Simulation summary

| Crystal | Symmetry | Method | Result |
|---|---|---|---|
| Ba₂PdPt | Pmma, No. 51 | r2SCAN | formation energy -0.74 eV/atom |
| Cs₂KSb | P6₃/mmc, No. 194 | r2SCAN+rVV10 | density 3.60 g cm⁻³; decomposition energy (negative if stable) 13 meV per atom; atomisation energy per atom 1.89 eV/atom |